Calculated properties

clean NiSi(010) (Pnma setting, b the shortest axis), B atom (in B2H5; bonded to 4 H and B) of reacted B2H6 (split into B2H5 (on Ni and Si) and H (on Si)), adsorption density 0.89 nm⁻² | r²SCAN+rVV10 (remark: the thin slab distorts; the surface is metastable, as it has a lower form; other products may be lower) | minimum bond distance r$_{min}$(B–H) 1.19 Å | longest B–H bond length 1.32 Å | length of the B–B bond 1.75 Å | height above the topmost non-hydrogen atom of the adsorbate-free surface 3.5 Å
clean NiAl(110) slab, B atom (bonded to 3 H, and to 2 Ni and Al of the surface) of intact adsorbed BH3, adsorption density 1.08 nm⁻² | r²SCAN+rVV10 | minimum bond distance r$_{min}$(B–H) 1.20 Å | longest B–H bond length 1.31 Å | shortest B–Ni_surf bond distance 2.13 Å | d$_{max}$(B–Ni) to the surface 2.18 Å | interatomic distance of the B-Al bond (adsorbate to substrate) 2.21 Å | height above the topmost non-hydrogen atom of the adsorbate-free surface 1.5 Å